{"compound": "NiSi2", "space_group": "Fm-3m", "system": "free-standing 1.55 nm thick (111) film, 15 atomic layers, both faces Si-terminated and cut 0.78 Å above the next Ni layer, 300 K, current along [1-21]", "method": "PBEsol on rescaled r2SCAN geometries", "remark": "not checked against measurements", "σ/σ_bulk in the constant relaxation time approximation with τ = τ_bulk": 0.824}
{"compound": "osmium (Os)", "space_group": "P6_3/mmc, #194", "system": "freestanding 0.69 nm (11-20) film, 5-atomic-layer film with current flowing along [0001] at 300 K", "method": "PBEsol + non-self-consistent spin-orbit coupling on rescaled r2SCAN geometries", "remark": "not checked against measurements", "σ/σ_bulk in the constant relaxation time approximation with τ = τ_bulk": 0.310}